Calculated properties

## tetragonal Co4Fe5 (No. 139)
r2SCAN+DMFT at 600 K with a fixed double counting, paramagnetic, with an assumed rate for phonons results
dc resistivity ρ at T = 600 K (DMFT): 68.1 μΩ·cm
thermopower S (DMFT, PM phase, 600 K): -3 μV K⁻¹

## hexagonal Rh6CaSi3As (No. 187)
r2SCAN, at 300 K with vibrations results
phonon-corrected volume V at 300 K from the r2SCAN meta-GGA: 14.84 A^3/atom

## tetragonal MnBaAsF (No. 129), (112) facet
r2SCAN results
surface energy: 0.82 J/m^2

## orthorhombic PdSbAs (No. 31)
r2SCAN+rVV10 results
G: 40 GPa
elastic modulus (E): 107 GPa

## tetragonal CdBaAsF (No. 129), (102) facet
r2SCAN+rVV10 results
surface energy: 0.63 J/m^2

## orthorhombic AlYGe (No. 63)
r2SCAN results
net magnetization: 0.00 μB per atom

## orthorhombic Ni5HoB2 (No. 71)
r2SCAN+rVV10 results
formation energy per atom: -0.46 eV atom⁻¹

## elpasolite TmNaCs2Cl6
HSE06 results
remark: 4f levels left out
theoretical lowest direct bandgap: 6.79 eV
theoretical band-gap energy (incl. SOC): 6.69 eV

## inverse spinel NFO (No. 74)
Meep, on r2SCAN+U with the gap of HSE06 results
extinction ratio of the wire grid at 193 nm: 28.6 dB
transmittance of the wire-grid polariser at a wavelength of 193 nm: 28 %

## SnGe2O6 (C2/c)
HSE06 results
theoretical lowest direct bandgap: 4.33 eV
theoretical band-gap energy (incl. SOC): 4.22 eV

## Cd6In (P4/mmm)
r2SCAN results
density: 7.90 g/cm3
decomposition energy (negative if stable): 53 meV per atom
cohesive energy E_c: 1.21 eV atom⁻¹
DOS(E_F): 0.34 per eV per atom

## rhombohedral Y8C3O (No. 166)
r2SCAN with the coupling to phonons results
r2SCAN electronic specific heat coefficient γ, including any spin-orbit correction: 18.66 mJ/(mol K²)